DFT results

1. Sr2ScAlTe5 (Cmc21): r2SCAN+rVV10 field gradient Vzz (Sc) -0.73 ×10²¹ V/m², field gradient's asymmetry (Sc) 0.77, quadrupole coupling size (Sc) 3.89 MHz, highest NQR line (Sc) 0.781 MHz, field gradient Vzz (Al) -1.24 ×10²¹ V/m², field gradient's asymmetry (Al) 0.63
2. Y$_3$Pt$_7$Ge$_2$ (Cmmm): r2SCAN field gradient Vzz (Ge) -5.13 ×10²¹ V/m², field gradient's asymmetry (Ge) 0.00, quadrupole coupling size (Ge) 24.3 MHz, highest NQR line (Ge) 4.05 MHz
3. YSc$_2$RhGa$_3$Ge$_2$ (Amm2): r2SCAN field gradient Vzz (Y) 2.63 ×10²¹ V/m², field gradient's asymmetry (Y) 0.20, field gradient Vzz (Sc) 1.20 ×10²¹ V/m², field gradient's asymmetry (Sc) 0.55, quadrupole coupling size (Sc) 6.36 MHz, highest NQR line (Sc) 1.32 MHz
4. ZrRu3Ga2 (P4/mmm): r2SCAN field gradient Vzz (Zr) 0.25 ×10²¹ V/m², field gradient's asymmetry (Zr) 0.00, quadrupole coupling size (Zr) 1.07 MHz, highest NQR line (Zr) 0.322 MHz, field gradient Vzz (Ga) -1.73 ×10²¹ V/m², field gradient's asymmetry (Ga) 0.00
5. K(HF)$_2$(AsF$_6$) (C2/m): r2SCAN field gradient Vzz (K) -1.66 ×10²¹ V/m², field gradient's asymmetry (K) 0.62, quadrupole coupling size (K) 2.42 MHz, highest NQR line (K) 1.29 MHz, field gradient Vzz (As) 1.69 ×10²¹ V/m², field gradient's asymmetry (As) 0.83
6. Sn(SO$_4$)$_2$·2H$_2$O (P2$_1$/c): r2SCAN+rVV10 field gradient Vzz (Sn) 3.58 ×10²¹ V/m², field gradient's asymmetry (Sn) 0.87, field gradient Vzz (S) -4.49 ×10²¹ V/m², field gradient's asymmetry (S) 0.64, quadrupole coupling size (S) 7.53 MHz, highest NQR line (S) 4.01 MHz
7. NdRuGe (P4/nmm): r2SCAN field gradient Vzz (Ru) 3.35 ×10²¹ V/m², field gradient's asymmetry (Ru) 0.00, quadrupole coupling size (Ru) 37.3 MHz, highest NQR line (Ru) 11.2 MHz, field gradient Vzz (Ge) -0.86 ×10²¹ V/m², field gradient's asymmetry (Ge) 0.00
8. LiTa$_2$H$_6$ (C2/m): r2SCAN field gradient Vzz (Li) -0.05 ×10²¹ V/m², field gradient's asymmetry (Li) 0.04, quadrupole coupling size (Li) 0.044 MHz, highest NQR line (Li) 0.022 MHz, field gradient Vzz (Ta) 2.73 ×10²¹ V/m², field gradient's asymmetry (Ta) 0.39
9. ScTe$_3$ (Cmcm): r2SCAN+rVV10 field gradient Vzz (Sc) -1.44 ×10²¹ V/m², field gradient's asymmetry (Sc) 0.08, quadrupole coupling size (Sc) 7.66 MHz, highest NQR line (Sc) 1.64 MHz
10. wurtzite-stannite Cu$_2$CdGeSe$_4$: r2SCAN field gradient Vzz (Cu) -1.52 ×10²¹ V/m², field gradient's asymmetry (Cu) 0.85, quadrupole coupling size (Cu) 8.11 MHz, highest NQR line (Cu) 4.51 MHz, field gradient Vzz (Cd) 1.69 ×10²¹ V/m², field gradient's asymmetry (Cd) 0.30
11. NaSr$_3$TaO$_6$ (R-3c): r2SCAN field gradient Vzz (Na) -1.52 ×10²¹ V/m², field gradient's asymmetry (Na) 0.00, quadrupole coupling size (Na) 3.83 MHz, highest NQR line (Na) 1.91 MHz, field gradient Vzz (Sr) -5.55 ×10²¹ V/m², field gradient's asymmetry (Sr) 0.01
12. Sc$_6$GeP$_2$Te$_3$ (C2/m): r2SCAN field gradient Vzz (Ge) 0.70 ×10²¹ V/m², field gradient's asymmetry (Ge) 0.14, quadrupole coupling size (Ge) 3.31 MHz, highest NQR line (Ge) 0.551 MHz, field gradient Vzz (P) -0.18 ×10²¹ V/m², field gradient's asymmetry (P) 0.22
13. RbTlCoI$_4$ (P2$_1$/m): r2SCAN+U+rVV10 field gradient Vzz (Rb) -2.33 ×10²¹ V/m², field gradient's asymmetry (Rb) 0.45, quadrupole coupling size (Rb) 7.52 MHz, highest NQR line (Rb) 3.88 MHz, field gradient Vzz (Tl) -3.74 ×10²¹ V/m², field gradient's asymmetry (Tl) 0.14
14. Rb$_3$U$_3$Ge$_2$O$_{13}$ (P-62c): r2SCAN+U field gradient Vzz (Rb) -2.77 ×10²¹ V/m², field gradient's asymmetry (Rb) 0.91, quadrupole coupling size (Rb) 8.96 MHz, highest NQR line (Rb) 5.05 MHz, field gradient Vzz (Ge) 5.86 ×10²¹ V/m², field gradient's asymmetry (Ge) 0.00
15. Np$_2$MnIr$_3$ (R-3m): r2SCAN field gradient Vzz (Mn) -5.51 ×10²¹ V/m², field gradient's asymmetry (Mn) 0.00, quadrupole coupling size (Mn) 44.0 MHz, highest NQR line (Mn) 13.2 MHz
16. FePdO$_4$ (I4$_1$md): r2SCAN+U field gradient Vzz (Fe) 2.69 ×10²¹ V/m², field gradient's asymmetry (Fe) 0.67